- N5Sc4Y (C2/m, monoclinic): DFT-LDA (remark: doubtful: it includes the strain energy of another functional's geometry) E_form -2.47 eV/atom
- ScAlO3 (scandium aluminate) (R3c, rhombohedral): DFT (PBE) (remark: doubtful: it includes the strain energy of another functional's geometry) E_form -3.28 eV/atom
- In6S2SeTe3, two-dimensional crystal: DFT (r2SCAN) E_form -0.56 eV/atom
- O8Si2SnTi (P3, trigonal): MS2 (remark: doubtful: it includes the strain energy of another functional's geometry) E_form -2.55 eV/atom
- Li4GeO4 (lithium orthogermanate) (Cmcm, orthorhombic): MS2 (remark: doubtful: it includes the strain energy of another functional's geometry) E_form -2.00 eV/atom
- MoNiSi (F-43m, cubic): DFT (PBE) E_form 0.03 eV/atom
- Bi2Sb2SeTe5 (Cm, monoclinic), two-dimensional crystal, 1 layer: PBE+D3(BJ) E_form -0.12 eV/atom
- Ag2Cs2Te4Ti (P42/mcm, tetragonal): DFT (r2SCAN) E_form -0.89 eV/atom